{"compound": "Zn3Sb4O6F6", "space_group": "I-43m", "system": "Sb and Zn on each other's sites, charge: 0", "method": "r²SCAN", "energy required to interchange two atoms on nearby lattice sites [eV]": 2.24}
{"compound": "tetragonal Ru2CaAs2", "space_group": "I4/mmm, No. 139", "system": "single As ↔ Ru site swap, charge: 0", "method": "r²SCAN", "energy required to interchange two atoms on nearby lattice sites [eV]": 3.91}
{"compound": "In2SbAs", "space_group": "P-4m2", "system": "As and Sb on each other's sites, charge: 0", "method": "r2SCAN+rVV10", "energy required to interchange two atoms on nearby lattice sites [eV]": -0.14}
{"compound": "melilite-type ZnSr2Ge2O7", "system": "single Ge ↔ Zn site swap, charge: 0", "method": "r²SCAN", "energy required to interchange two atoms on nearby lattice sites [eV]": 1.50}
{"compound": "tetragonal Mo5Ge3", "space_group": "I4/mcm, No. 140", "system": "single Ge ↔ Mo site swap, charge: 0", "method": "r²SCAN", "energy required to interchange two atoms on nearby lattice sites [eV]": 2.14}
{"compound": "orthorhombic Sc3P2", "space_group": "Pnma, No. 62", "system": "single P ↔ Sc site swap, charge: 0", "method": "r²SCAN", "remark": "ends as another defect, in which an exchanged atom lies far from the site that it was given", "energy required to interchange two atoms on nearby lattice sites [eV]": 5.60}
{"compound": "Bi3SbS6", "space_group": "P21/m", "system": "Bi and Sb on each other's sites, charge: 0", "method": "r2SCAN+rVV10", "energy required to interchange two atoms on nearby lattice sites [eV]": -0.17}
{"compound": "tetragonal Rh3RuLa2Si4", "space_group": "P-4m2, No. 115", "system": "single Rh ↔ Ru site swap, charge: 0", "method": "r²SCAN", "energy required to interchange two atoms on nearby lattice sites [eV]": -0.18}